DFT results

r²SCAN+U, averaged at 300 K run on orthorhombic chromium antimonate in Cmmm, No. 65 finished: ⟨mh*⟩ = 3.39 m₀
r²SCAN, averaged at 300 K run on Ba2GaSbO6 in Fm-3m finished: ⟨mh*⟩ = 1.90 m₀
r²SCAN+rVV10, averaged at 300 K run on tetragonal Ag₂FeGaTe₄ in P4̄m2, No. 115 finished: ⟨mh*⟩ = 0.63 m₀
a calculation of effective masses (r²SCAN on HSE06's structure, without spin-orbit coupling) run on tetragonal perovskite strontium tantalum oxynitride finished: ⟨mh*⟩ = 0.40 m₀, m*_DOS,e = 0.95 m₀, minimum directional electron effective mass = 0.38 m₀, heaviest principal electron mass = 1.28 m₀, splitting between the lowest and next conduction bands at the conduction band minimum = 0.11 eV, density of states effective mass of holes mdh = 0.87 m₀
r²SCAN+rVV10, averaged at 300 K run on tetragonal bismuthyl iodide in P4/nmm, No. 129 finished: ⟨mh*⟩ = 0.75 m₀
r²SCAN+rVV10, averaged at 300 K run on monoclinic bismuth monobromide in C2/m, No. 12 finished: ⟨mh*⟩ = 0.59 m₀
r²SCAN+rVV10, averaged at 300 K run on anti-CdCl2-type cesium monoxide finished: ⟨mh*⟩ = 2.945 m₀
r²SCAN, averaged at 300 K run on monoclinic Li₄Ba₃Si₂N₆ in C2/m, No. 12 finished: ⟨mh*⟩ = 1.41 m₀
r²SCAN, averaged at 300 K run on tetragonal TlHF₂ in I4/mcm, No. 140 finished: ⟨mh*⟩ = 1.14 m₀
r²SCAN+D4, averaged at 300 K run on orthorhombic Si₂(CN₂)N₂ in Aea2, No. 41 finished: ⟨mh*⟩ = 3.57 m₀
r²SCAN+rVV10, averaged at 300 K run on orthorhombic PbSnS₂ in Pmc2₁, No. 26 finished: ⟨mh*⟩ = 0.54 m₀
a calculation of effective masses (r²SCAN on HSE06's structure, without spin-orbit coupling) run on InAl2N3 in Cmc21 finished: ⟨mh*⟩ = 1.58 m₀, m*_DOS,e = 0.28 m₀, minimum directional electron effective mass = 0.28 m₀, heaviest principal electron mass = 0.29 m₀, splitting between the lowest and next conduction bands at the conduction band minimum = 2.41 eV, density of states effective mass of holes mdh = 2.01 m₀